First-principles data

crystal, space group, method, remark, formation energy [eV per atom]
C15 TaCo2, -, DFT (LDA), doubtful: it includes the strain energy of another functional's geometry, -0.27
MnGa2SbO8, Cmmm, r²SCAN+rVV10, doubtful: it includes the strain energy of another functional's geometry, -1.82
tetragonal V-W-Al compound V2WAl, P42/mmc, DFT (LDA), -, -0.13
tetragonal V-Ta-Ir compound V2TaIr9, P4/mmm, DFT (PBEsol), -, -0.55
Hf6CuTe2, P-62m, PET-MAD-S 1.6 (machine-learned potential), -, -0.42
monoclinic GdSbO4, P2/c, hybrid DFT (HSE06), doubtful: it includes the strain energy of another functional's geometry, -2.42
SrMgAg2In2, P-3m1, PBEsol+D3(BJ), doubtful: it includes the strain energy of another functional's geometry, -0.26
rhombohedral sodium lithium copper carbide (Na2LiCu3C6), R32, hybrid DFT (HSE06), doubtful: it includes the strain energy of another functional's geometry, 0.29
monoclinic barium lead oxide (BaPb5O6), C2/m, MS2, doubtful: it includes the strain energy of another functional's geometry, -1.33
monoclinic VZrS2Se2, C2/m, BEEF-vdW, -, -1.05
rhombohedral ordered Mg0.2Hg0.8S0.4Se0.6, R3m, DFT (PBEsol), -, -0.41
trigonal cadmium platinum fluoride (CdPtF6), P-31c, TM, doubtful: it includes the strain energy of another functional's geometry, -1.74
tetragonal potassium strontium arsenide (KSrAs), P4/nmm, hybrid DFT (HSE06), -, -0.87
hexagonal ordered ZrIrIn0.5Al0.5, P-6m2, hybrid DFT (HSE06), doubtful: it includes the strain energy of another functional's geometry, -0.77
cubic Pt-Ir-Al compound PtIr3Al4, Im-3m, DFT (LDA), -, -0.91
tetragonal InSbSe2, P4/mmm, RPA@r²SCAN, -, -0.26